Calculated properties

compound & space group & case & method & remark & E$_{vac}$ − E$_{VBM}$ [eV] & experiment \\
\hline
Y2Hf2O7 & C2/m & (010) surface, 9.4 Å film & r²SCAN & - & 5.94 & - \\
B$_{2}$PN & - & sheet & r2SCANh & - & 5.33 & - \\
WSeTe & - & neutral tellurium vacancy in a sheet, 36-atom cell & HSE06 & doubtful & 5.71 & - \\
GeTiO$_{3}$ & - & lithium atom occupying a germanium lattice site in a sheet, 1 in 6 & PBEsol & doubtful & 5.45 & - \\
SnBiInTe$_{4}$ & R3m & sheet, 1 layer & rev-vdW-DF2 & doubtful & 5.01 & - \\
(11$\bar{2}$0)-oriented MgZnO$_{2}$ surface & R3m & 4.9 Å film & HSE06@PBE & - & 6.92 & - \\
(100)-oriented GeSiO$_{4}$ surface & Cmmm & 9.2 Å film & WC & - & 7.80 & - \\
(001)-oriented diamond cubic silicon surface & Fd$\bar{3}$m & 6.8 Å film, hydrogen-capped & AM05 & - & 5.20 & - \\
(100)-oriented tetragonal yttrium oxyfluoride surface & - & 5.7 Å film & r²SCAN & - & 4.83 & - \\
(010)-oriented InGaS$_{3}$ surface & Cm & 7.7 Å film & PBE+D3(BJ) & - & 6.07 & - \\
(100)-oriented Pb$_{2}$SnSe$_{3}$ surface & I4/mmm & 4.3 Å film & r²SCAN & - & 4.92 & - \\
antimony oxysulfide (Sb$_{2}$OS$_{2}$) & C2/m & sheet, 2 layers & r2SCAN+D3(BJ) & - & 5.46 & - \\
(010)-oriented Mg$_{2}$SnS$_{3}$ surface & Immm & 5.5 Å film & r²SCAN & - & 5.09 & - \\
zinc metastannate (ZnSnO$_{3}$) & C2/m & (100) face, 19.0 Å film & PBE & - & 6.09 & - \\
GeSb$_{2}$Se$_{2}$Te$_{2}$ & - & neutral selenium vacancy (next to 3 Sb) in a sheet, 28-atom cell & HSE06 & doubtful & 6.08 & - \\
layered hexagonal AlN & P63/mmc & (10-10) surface, 14.3 Å film & revPBE+D3 & - & 4.48 & AlN (P63mc): ionisation energy = 9.5 eV (air-exposed epitaxial film, unchanged after sputter and anneal, synchrotron ARUPS) \\